When L10 InMg is calculated with PBEsol, the mean density of states in a window of roughly ±0.2 eV centred on E_F is 0.392 states/eV per atom. When LaCd2SnGe (I4mm) is calculated with r2SCAN, the out-of-plane (c-axis) ρλ product is 13.44 10⁻¹⁶ Ω m². We ran r2SCAN on Bi1 O6 Sb1 Sr1 (P312, #149) (uniaxial strain ε = -3% along [112̄0]) and found that its volume is 15.2 Å^3/atom. We ran LDA on Cl2 Pb3 S2 (C2/m, #12) and found that its CBM effective mass is 0.27 mₑ. We ran SG4 on Cu4 S3 Se5 Si2 Zn2 (P1, #1) (strained +4.5% in shear between [001] and [100]) and found that its calculated minimum direct band gap is 0.869 eV. When S5 Se1 Sn3 (P3m1, #156) (ε_biax = +0.75% in the (0001) plane) is calculated with HSE06+D3(BJ) (remark: without LO-TO splitting), the highest phonon wavenumber at q = 0 (without LO–TO splitting) is 366 1/cm. We ran MACE-MPA-0+D3(BJ) (machine-learned potential) on Cl2 F1 O1 P1 (P2₁/c, #14) (at 4 GPa) (remark: without LO-TO splitting) and found that its highest phonon wavenumber at q = 0 (without LO–TO splitting) is 1262 1/cm. We ran HSE06 on Ca4 O5 Zn1 (I4, #79) (strained +3.6% in shear between [001] and [110]) and found that its calculated bandgap is 4.84 eV.